Calculated properties

Ag substituting for Cd (site 2 of 2) in Cd3Hg2Se5 (Cm) (1 in 9) was studied in r2SCAN+SOC (remark: doubtful: it includes the strain energy of another functional's geometry), where its energy of substitution equals 1.78 eV.
Within GGA-PBEsol, Hf_Er in Mn2ErSi2 (No. 139) (1 in 5) is found to have an a of 3.801 angstrom, a c lattice constant of 10.18 angstrom, an average of the 16 shortest interatomic distances from the doping site of 3.049 angstrom and a change in average atomic volume of -1.866 %.
Fe3As (P63/mmc) was studied in HSE, where its magnetic moment per atom equals 2.19 μB per atom.
Within GGA-PBEsol, Re_Pb in rock-salt PbTe (No. 225) (3.7% Re) (remark: doubtful: the moment doesn't fit the electron count, so bands are partly filled on this k-mesh) is found to have a total spin moment per cell of 1.881 μ_B and a largest atomic spin magnetic moment of 1.069 μ_B.
Within r²SCAN, As_N (site 2 of 2) in CaSiN2 (No. 33) (1 in 16) is found to have an energy of substitution of 3.12 eV.
A (11-20)-oriented slab of AlZnPS (about 13 Å thick (on the ordered crystal's own axes), with Sb for the outermost P) was studied in HSE, where its calculated lowest direct bandgap equals 2.416 eV.
A 2D sheet of InSb3S6 (No. 11) (2 layers) was studied in DFT-LDA (remark: doubtful: the cells may differ in a second way, such as a distortion that only some of them made, so their differences needn't come from the stated change), where its calculated E_g equals 0.62 eV.
Within vdW-DF-C09, In4Au5AgSb4 (No. 2) (remark: doubtful: it includes the strain energy of another functional's geometry) is found to have a mixing energy relative to Au3In2Sb2 and Ag3In2Sb2 in the C2/m structure of 1.827 meV/atom.